| Compound | Case | Theory | Remark | Quadrupole coupling C_Q of ¹⁷O [MHz] |
|---|---|---|---|---|
| amorphous InGaZnO4 of low density (5.53 g/cm³) | O atom (bonded to 1 In and 2 Ga; 3.51 Å from the defect) at an O vacancy (charge +2; the missing O was bonded to 2 In and 2 Ga; nearest metals In at 2.3 Å, Ga at 2.5 Å, In at 2.6 Å, Ga at 3.0 Å and Ga at 3.3 Å) | HSE06 on r2SCAN geometries | such values missed their lab check; a learned potential made the glass | 5.91 |